First-principles data

Q: What does MACE-MPA-0 (machine-learned potential) give for V_S[0] in BeZnS2 (I-42d, no. 122) (32-atom simulation cell, with respect to the elemental phases)?
A: The ΔEf is 3.71 eV.